Calculated properties

Formula; Space group; Case; Functional; Remark; Result
wurtzite aluminum nitride; P6_3mc, No. 186; Y incorporated on the Al sublattice next to a missing Al atom (YAl–VAl), charge -1, spin 1, about Cs symmetry, nucleus: Al with 4 N at 1.86 to 1.90 Å, 1.86 Å from the atom with the most spin, mean of 2 alike; HSE; -; "Voronoi spin population of the atom 0.000 electrons; atomic s spin population ρs (PAW sphere) -0.003 electrons; net p-electron spin within the atom's projector augmented-wave sphere -0.005 electrons; d-orbital spin population in the atom's PAW sphere 0.004 electrons"
isolated neutral Lu–Pb atom pair; -; lowest-energy state found, μ > 0 for Pb(δ+) polarity; scalar-relativistic r²SCAN; -; "permanent dipole moment (PDM) at R = 1.6 Å -3.84 D; permanent dipole moment (PDM) at R = 1.8 Å -3.51 D; permanent dipole moment (PDM) at R = 2 Å -3.67 D; permanent dipole moment (PDM) at R = 2.2 Å -2.26 D; permanent dipole moment (PDM) at R = 2.4 Å -2.94 D; permanent dipole moment (PDM) at R = 2.6 Å -2.18 D"
hydroxylated α-cristobalite SiO2(101) with 4.9 single silanols per nm²; -; "reaction O-SiHCl2* + OH → O-SiHCl(OH)* + Cl (ligand's substitution by a radical; following O-H* + SiHCl3 → O-SiHCl2* + HCl; the grafted Si is bonded to one O of the surface), 1.63 nm² surface cell"; HSE06-D3(BJ)//r²SCAN+rVV10; not checked against measurements; "reaction energy from separated reactants to separated products -1.06 eV; energy of the adsorbed products relative to the separated reactants, before desorption -1.03 eV; desorption energy of the gaseous product -0.02 eV"
baddeleyite (zirconia); -; Nb incorporated on the Zr sublattice next to Sr incorporated on the Zr sublattice (NbZr–SrZr), charge 0, spin 1/2, about C1 symmetry, nucleus: Zr with 7 O at 2.04 to 2.32 Å, 3.91 Å from the atom with the most spin; r²SCAN on HSE06 geometries; this charge is never the stable one; Voronoi spin population of the atom 0.005 electrons
elementary step HCl* → Cl* + H* on the Si-terminated TaSi2(10-12) surface bearing 5.2 pre-adsorbed Cl per nm²; -; surface cell area 1.53 nm²; harmonic transition-state theory on rev-vdW-DF2; this method missed its lab check on clean surfaces' barriers; "decadic logarithm of the forward rate coefficient in s⁻¹ at 200 °C 9.9; decadic logarithm of the forward rate coefficient in s⁻¹ at 300 °C 10.3; decadic logarithm of the forward rate coefficient in s⁻¹ at 400 °C 10.6; log10 of the reverse rate coefficient in s⁻¹ per surface site at 300 °C, for unit coverages of the reacting species 0.9"
Al3Hf; I4/mmm, No. 139; freestanding 1.17-nm-thick (112)-oriented thin film, Al3Ti-type (D0₂₂), 5 atomic layers, at 300 K, current direction [11-1]; PBEsol on rescaled r²SCAN geometries; not checked against measurements; "ballistic conductance per unit width 6.49 G₀/nm; ballistic conductance normalised to cross-sectional area 0.429 ×10¹⁵ S/m²; (G_bal/A)/(G_bal/A)_bulk 0.885; σ/σ_bulk in the constant relaxation time approximation with τ = τ_bulk 0.554"
tantalum (Ta); Im-3m, No. 229; S interstitial (S_{i}), most favorable site, S 6-fold coordinated to Ta, μ_S referenced to H2S consumed and H2 formed; PBEsol on rescaled r²SCAN geometries; not checked against measurements; "dissolution energy neglecting zero-point vibrations 0.00 eV; energy of dissolution (r2SCAN ZPVE included) -0.06 eV"
Zr2Al2O7 in non-crystalline form; -; reaction Zr-O + H2 → Zr-H + H-O of one molecule with one Zr-O bond, at one 2.12 Å bond picked for a low transition state, with the attacked Zr bonded to 6 O, and the leaving O to 2 Al and 1 Zr at angles of 108° and 130° to the bond, with the molecule beside it, before it reacts; r²SCAN+rVV10; a learned potential made the glass; "distance between the attacked Zr and the leaving O 2.12 Å; interatomic distance from the attacked Zr center to the attacking H of the reacting molecule 2.44 Å; interatomic distance between the reacting molecule's attacking H and the migrating H 0.76 Å; r(leaving O···transferred H) 2.30 Å"